Within GGA-PBEsol, FeSbTe [P21/c] (+2.25% uniaxial strain along [100], other dimensions held) is found to have a theoretical min. direct gap of 0.389 eV.

Within r²SCAN, Ag<sub>4</sub>Ge<sub>2</sub>S<sub>4</sub>TeSe [Cm] ((001) plane strained biaxially by +2%) is found to have an orientationally averaged effective hole mass (harmonic average) of 0.283 m_e, an elastic strain energy of 4.331 meV per atom and an average in-plane normal stress (+ tensile, − compressive) of 1.496 GPa.

Within GGA-PBEsol, SrCaP<sub>4</sub> [C2] (1 GPa) (remark: doubtful: the k-mesh, or the interpolation on it, may be too coarse) is found to have a density of states within about 0.2 eV of the Fermi energy of 0.266 states/eV per atom.

Within r²SCAN+SOC, Mn<sub>3</sub>CoNi<sub>4</sub> [P4/mmm] is found to have a density of states within about 0.2 eV of the Fermi energy of 0.613 states/eV per atom, a maximum spin magnetic moment on a single atom of 3.431 Bohr magnetons and a largest single-atom μ<sub>orb</sub> (magnitude) of 0.073 Bohr magnetons.

Y<sub>3</sub>ZrAs<sub>4</sub> [Cmmm] was studied in optB86b-vdW, where its density of states within about 0.2 eV of the Fermi energy equals 0.252 states/eV per atom.

Li<sub>2</sub>UO<sub>3</sub> [C2/m] was studied in GGA-PBEsol, where its E<sub>f</sub> equals -2.45 eV atom⁻¹.

Nb<sub>2</sub>W<sub>2</sub>CN<sub>2</sub> [Imm2] was studied in HSE, where its density of states within about 0.2 eV of the Fermi energy equals 0.258 states/eV per atom.

Ti<sub>3</sub>TaCo<sub>4</sub> [P4/mmm] was studied in SevenNet-l3i5 (machine-learned potential) (remark: without LO-TO splitting), where its top zone-centre optical mode equals 181 cm^-1.

Within GGA-PBEsol, LaPtAu<sub>2</sub> [C2/c] is found to have a mean atomic volume of 21.1 Å^3/atom.

La<sub>4</sub>AsP<sub>2</sub>Se [P2/m] was studied in MACE-MPA-0 (machine-learned potential), where its Hill shear modulus equals 42.51 GPa, its VRH Young's modulus equals 106.0 GPa, its Hill-averaged Poisson ratio equals 0.247, its longitudinal sound velocity v<sub>l</sub> (polycrystalline) equals 4.736 km/s, its transverse elastic wave velocity in the polycrystal equals 2.746 km/s and its Debye temperature from elastic constants equals 297.4 K.

Within HSE, Rb₂TeSeS₄ [P1, triclinic] ([001] axis strained uniaxially by -2.4%) is found to have an electron effective mass m* of 0.92 m_e.

Within TM, In2SnGeTe4 [P1] (remark: doubtful: it includes the strain energy of another functional's geometry) is found to have an E<sub>f</sub> of -0.22 eV atom⁻¹.

LaAlP<sub>2</sub>O<sub>6</sub> [R-3m] was studied in LC-ωPBE, where its theoretical band gap equals 9.60 eV.

C<sub>10</sub>H<sub>8</sub>As<sub>3</sub>O<sub>6</sub>V [C2] was studied in DFT-LDA, where its electron effective mass m* equals 1.04 m_e.

MnAl<sub>2</sub>TiO<sub>6</sub> [R3] was studied in PBEsol+SOC (remark: not the ground state), where its total magnetic moment per atom equals 0.50 μ_B/atom.

Within r²SCAN, SrCu<sub>2</sub>GeO<sub>4</sub> [P3<sub>2</sub>21] is found to have a crystallographic density D<sub>x</sub> of 5.647 g/cm3, an average nearest-neighbor distance of 1.922 Å, a lattice parameter a of 5.252 Å, a lattice constant c of 12.98 Å and an average of the 3 shortest interatomic distances from the O site of 2.023 Å.

NbPbAs [P4/nmm] was studied in r²SCAN, where its crystallographic density D<sub>x</sub> equals 9.710 g/cm3, its average nearest-neighbor distance equals 2.720 Å, its lattice parameter a equals 3.953 Å, its lattice constant c equals 8.207 Å and its average of the 8 shortest interatomic distances from the Pb site equals 2.930 Å.

Rb<sub>2</sub>UO<sub>4</sub> [I4/mmm] was studied in HSE, where its theoretical band gap equals 3.87 eV.

W3FeS4 [P-1] was studied in r²SCAN, where its maximum spin magnetic moment on a single atom equals 3.334 Bohr magnetons.

Ni<sub>2</sub>Se<sub>3</sub> [R-3m] was studied in r²SCAN+rVV10, where its crystallographic density D<sub>x</sub> equals 6.977 g/cm3, its average nearest-neighbor distance equals 2.374 Å, its lattice parameter a equals 3.500 Å and its average of the 6 shortest interatomic distances from the Ni site equals 2.440 Å.

stannite-type Cu<sub>2</sub>CdGeTe<sub>4</sub> (shear strain of +1.5% between the [110] and [001] directions) was studied in rSCAN (remark: doubtful: the gap is so narrow that the bands may be crossed or inverted), where its theoretical min. direct gap equals 0.128 eV.

MnIr3Pd [Imm2] was studied in GGA-PBEsol (remark: not the ground state), where its mean atomic volume equals 13.6 Å^3/atom.

Within GGA-PBEsol, Li<sub>2</sub>GeSe<sub>3</sub> [Cc] is found to have an orientationally averaged effective hole mass (harmonic average) of 0.530 m_e.

BiSb5Te9 [P3m1] (on the lattice of InSb5Te9) was studied in rVV10, where its Hill shear modulus equals 22.51 GPa, its VRH Young's modulus equals 56.87 GPa, its c<sub>11</sub> equals 75.26 GPa, its c<sub>12</sub> equals 21.66 GPa, its c<sub>13</sub> equals 29.24 GPa and its c<sub>33</sub> equals 52.24 GPa.

Within AM05, MgPd<sub>4</sub>Au<sub>4</sub> [I4/mmm] (remark: doubtful: it includes the strain energy of another functional's geometry) is found to have an E<sub>f</sub> of -0.26 eV atom⁻¹.

Mg2CuAs2O8 [P-1] was studied in PET-OMat-S (machine-learned potential), where its Hill shear modulus equals 37.80 GPa, its VRH Young's modulus equals 96.53 GPa, its Hill-averaged Poisson ratio equals 0.277, its longitudinal sound velocity v<sub>l</sub> (polycrystalline) equals 5.561 km/s, its transverse elastic wave velocity in the polycrystal equals 3.089 km/s and its Debye temperature from elastic constants equals 440.5 K.

CsYO2 [P63/mmc] (at 10 GPa) was studied in r²SCAN, where its mean atomic volume equals 16.9 Å^3/atom.

V<sub>2</sub>Ta<sub>2</sub>Mo<sub>3</sub> [C2/m] (using the V<sub>2</sub>W<sub>2</sub>Mo<sub>3</sub> cell parameters) was studied in LDA (VWN), where its density of states within about 0.2 eV of the Fermi energy equals 0.778 states/eV per atom.

Within GGA-PBEsol, Pb<sub>5</sub>HgS<sub>6</sub> [C2/m] (remark: doubtful) is found to have an orientationally averaged effective hole mass (harmonic average) of 0.313 m_e.

RaAgSF [P4/nmm] (uniaxially strained by +1.5% along [001]) was studied in TASK, where its theoretical band gap equals 2.47 eV.

Measurements on unstrained MnCo2Si (L21, Fm-3m) find an ordered moment of 3.6 μB (for Mn). Heusler MnCo<sub>2</sub>Si (under biaxial strain of +1.6% in the (001) plane, other dimensions fixed) was studied in SCAN, where its density of states within about 0.2 eV of the Fermi energy equals 0.291 states/eV per atom, its average v<sub>F</sub> equals 5.442 10⁵ m/s, its spin polarisation in the vicinity of the Fermi level equals 98.40 % and its maximum spin magnetic moment on a single atom equals 3.158 Bohr magnetons.

Co<sub>2</sub>Pd<sub>3</sub>Ni<sub>2</sub> [R3m] was studied in GGA-PBEsol, where its mean atomic volume equals 12.4 Å^3/atom.